Calculated properties

Crystal	Space group	Functional	Elastic constant C33 [GPa]	Elastic constant C44 [GPa]	Poisson's ratio ν_H in the Hill approximation	Longitudinal sound velocity v_l (polycrystalline) [km/s]	Polycrystalline shear wave velocity [km/s]	Debye temperature from elastic constants [K]
rhombohedral FeNb₂V₃	R-3m	DFT (PBEsol)	322.4	81.09	0.340	6.451	3.178	439.2